Calculated properties

1. TaFeSi (tantalum iron silicide) (Pnma, No. 62), (112) surface plane: r²SCAN vacuum work function 4.6 eV